Calculated properties

Within optB88-vdW//rev-vdW-DF2, F-precovered Ru(0001) (11.8 F per nm²) with adsorbed HCO (surface cell area 1.02 nm²) (remark: the same calculation in rev-vdW-DF2 missed its lab check on clean surfaces) is found to have a formation energy E_f with respect to gaseous CH4, H2O and H2 of 2.02 eV.

Within r²SCAN+rVV10//rev-vdW-DF2, CH3CHI adsorbed on Ir(111) with a precoverage of 7.8 CO nm⁻² (surface cell area 1.03 nm²) (remark: the same calculation in rev-vdW-DF2 missed its lab check on clean surfaces; the layer rearranges into a higher form than its reference, and a lower one may exist; an adsorbed state may be short-lived) is found to have a formation energy E_f with respect to gaseous CH4, HI and H2 of 1.07 eV.

Within r2SCAN meta-GGA, an O monovacancy near the interface of ZnO(11-20) capped with amorphous Al2O3 (3.5 Å from interface 2 on the amorphous Al2O3 side, site bound to 3 Al, Fermi energy at the ZnO valence band edge, chemical potential from molecular O2) (remark: one site in one model; not converged with the cell's size; not checked against measurements) is found to have a defect formation energy E_f for q = +1 of 4.52 eV.

surface-bound Co(CH3CH(CH3)NC(CH2)NCH(CH3)CH3) on CoSi2 (110), Co/Si-terminated was studied in r²SCAN+rVV10//rev-vdW-DF2 (remark: the same calculation in rev-vdW-DF2 missed its lab check), where its formation energy referenced to solid Co and gas-phase CH4, NH3 and H2 equals 5.85 eV.